Computed values

We ran DFT-PBEsol on the orthorhombic Al4PtCa(110) surface [Cmcm] (12.1 Å slab) and found that its density of states within about 0.2 eV of the Fermi energy is 0.388 states/eV per atom.
We ran hybrid DFT (HSE06) on tetragonal Ga2NiRhLa [P4/nmm] and found that its density of states within about 0.2 eV of the Fermi energy is 0.408 states/eV per atom.
When tetragonal Ag4Pd5Mg [P4/mmm] is calculated with DFT-PBEsol, the density of states within about 0.2 eV of the Fermi energy is 0.289 states/eV per atom, the polycrystalline shear modulus in the Voigt-Reuss-Hill approximation is 36.32 GPa, the E_Hill is 100.4 GPa, the elastic tensor component C11 is 150.4 GPa, the elastic tensor component C12 is 136.9 GPa and the elastic tensor component C13 is 139.6 GPa.
When a 2D form of 4Ha-TaSe2 (layer number N = 1) is calculated with rVV10, the density of states within about 0.2 eV of the Fermi energy is 0.860 states/eV per atom.
When the tetragonal Cu4YP2(001) surface [P4_2/mnm] (5.6 Å slab) is calculated with optB86b-vdW, the density of states within about 0.2 eV of the Fermi energy is 0.348 states/eV per atom.
We ran r2SCAN+D3(BJ) on a 2D form of 1T-PdSe2 (layer count 2) and found that its density of states within about 0.2 eV of the Fermi energy is 0.410 states/eV per atom.
When the monoclinic Au2Ba8P(100) surface [C2/m] (19.9 Å slab) is calculated with DFT-PBEsol, the density of states within about 0.2 eV of the Fermi energy is 1.003 states/eV per atom.
We ran optB88-vdW on the tetragonal Mo4Ta3(001) surface [I4/mmm] (11.2 Å slab) and found that its density of states within about 0.2 eV of the Fermi energy is 1.556 states/eV per atom.
When the orthorhombic IrZrAs(100) surface [Imm2] (6.2 Å slab) is calculated with DFT-PBEsol, the density of states within about 0.2 eV of the Fermi energy is 0.509 states/eV per atom.
We ran HSEsol+SOC on the tetragonal ZrY2P3(100) surface [I4/mmm] (3.9 Å slab) and found that its density of states within about 0.2 eV of the Fermi energy is 0.224 states/eV per atom.
When the tetragonal Fe2Na2OSe2(100) surface [I4/mmm] (10.0 Å slab) is calculated with hybrid DFT (HSE06), the density of states within about 0.2 eV of the Fermi energy is 0.060 states/eV per atom, the spin polarization near EF is -93.40 % and the maximum local spin moment is 3.525 μ_B.
We ran HSE03 on BaCoSi [P4/nmm] and found that its density of states within about 0.2 eV of the Fermi energy is 0.459 states/eV per atom, its spin polarization near EF is -35.56 % and its maximum local spin moment is 0.036 μ_B.
When a slab model of the (110) surface of PdIrNb2 (roughly 8 Å in thickness, outermost Nb sites occupied by V) is calculated with DFT-PBEsol, the density of states within about 0.2 eV of the Fermi energy is 1.007 states/eV per atom.
We ran r2SCAN+SOC on the tetragonal In4AgY5(110) surface [P4/mmm] (10.0 Å slab) and found that its density of states within about 0.2 eV of the Fermi energy is 0.690 states/eV per atom.
When the orthorhombic ZrZn2Ge2(001) surface [Cmcm] (3.8 Å slab) is calculated with HISS (remark: doubtful), the density of states within about 0.2 eV of the Fermi energy is 0.360 states/eV per atom.
When the orthorhombic NiRuSi(001) surface [Pnma] (10.4 Å slab) is calculated with HSE12s, the density of states within about 0.2 eV of the Fermi energy is 0.468 states/eV per atom.
We ran DFT (r2SCAN) on the β-FeB(001) surface [Pnma] (4.0 Å slab) and found that its density of states within about 0.2 eV of the Fermi energy is 0.332 states/eV per atom, its spin polarization near EF is -25.28 % and its maximum local spin moment is 2.629 μ_B.
We ran DFT (r2SCAN) on the tetragonal GaZn2Sc3(110) surface [P4/mmm] (9.3 Å slab) and found that its density of states within about 0.2 eV of the Fermi energy is 1.000 states/eV per atom.
We ran HISS on the monoclinic Nb3HfC2N2(010) surface [Cm] (4.6 Å slab) and found that its density of states within about 0.2 eV of the Fermi energy is 0.511 states/eV per atom.
When the hexagonal Al2Sc(10-10) surface [P6_3/mmc] (13.8 Å slab) is calculated with MVS, the density of states within about 0.2 eV of the Fermi energy is 0.609 states/eV per atom.
When tetragonal Rh5Ir3 [P4/mmm] is calculated with hybrid DFT (HSE06), the density of states within about 0.2 eV of the Fermi energy is 0.832 states/eV per atom.
When the (001) surface of Y5GeTe4 [I4/m] (6.0 Å film) is calculated with hybrid DFT (HSE06), the density of states within about 0.2 eV of the Fermi energy is 0.432 states/eV per atom.
We ran DFT (LDA) on the monoclinic Ni2WTiSi2(010) surface [P2_1/m] (5.4 Å slab) and found that its density of states within about 0.2 eV of the Fermi energy is 0.800 states/eV per atom.
We ran DFT-PBEsol on tetragonal Sc2As [P4/nmm] and found that its density of states within about 0.2 eV of the Fermi energy is 0.767 states/eV per atom, its polycrystalline shear modulus in the Voigt-Reuss-Hill approximation is 61.14 GPa, its E_Hill is 150.0 GPa, its elastic tensor component C11 is 155.0 GPa, its elastic tensor component C12 is 55.93 GPa and its elastic tensor component C13 is 47.43 GPa.
We ran r2SCAN+D3(BJ) on the tetragonal In3AuZr4(110) surface [P4/mmm] (11.0 Å slab) and found that its density of states within about 0.2 eV of the Fermi energy is 0.874 states/eV per atom.
When the (110) surface of Y3CuZn2 [P4/mmm] (9.8 Å film) is calculated with HSE12, the density of states within about 0.2 eV of the Fermi energy is 0.506 states/eV per atom.
We ran DFT-PBEsol on the orthorhombic Zn5VHf6(010) surface [Cmmm] (13.9 Å slab) and found that its density of states within about 0.2 eV of the Fermi energy is 0.836 states/eV per atom and its maximum local spin moment is 0.000 μ_B.
We ran DFT (r2SCAN) on Mn2CrCGe [I4/mcm] and found that its density of states within about 0.2 eV of the Fermi energy is 0.612 states/eV per atom, its spin polarization near EF is 15.42 % and its maximum local spin moment is 2.053 μ_B.
When the rhombohedral Zr3N2(0001) surface [R-3c] (5.2 Å slab) is calculated with DFT-PBEsol, the density of states within about 0.2 eV of the Fermi energy is 1.076 states/eV per atom.
We ran r2SCAN+D3(BJ)-ATM on the tetragonal AlCuPd2(100) surface [I4/mmm] (12.0 Å slab) (remark: doubtful) and found that its density of states within about 0.2 eV of the Fermi energy is 0.304 states/eV per atom.
When the tetragonal CoFeBaP2(100) surface [I-4m2] (3.7 Å slab) is calculated with hybrid DFT (HSE06), the density of states within about 0.2 eV of the Fermi energy is 0.135 states/eV per atom, the spin polarization near EF is 91.55 % and the maximum local spin moment is 2.938 μ_B.
When the hexagonal Mg3Ba(10-11) surface [P6_3/mmc] (8.2 Å slab) is calculated with optPBE-vdW (remark: doubtful), the density of states within about 0.2 eV of the Fermi energy is 0.963 states/eV per atom.